Crystal & Space group & Theory & Result & lab value \\
\hline
BSO4F & Cc & PBE & formation enthalpy -1.72 eV atom⁻¹ & - \\
ZnCoO2 & P3m1 & r²SCAN+rVV10 & formation enthalpy -1.38 eV atom⁻¹ & - \\
BaFeF4 & Cmc21 & r²SCAN+U & density ρ 4.88 g/cm^3; signed distance to the hull of all other phases (positive above) -4 meV atom⁻¹ & density 4.74 g/cm³ \\
RbGaS2 & C2/c & PBE & density ρ 2.97 g/cm^3; signed distance to the hull of all other phases (positive above) 24 meV atom⁻¹; atomisation energy per atom 3.42 eV atom⁻¹ & - \\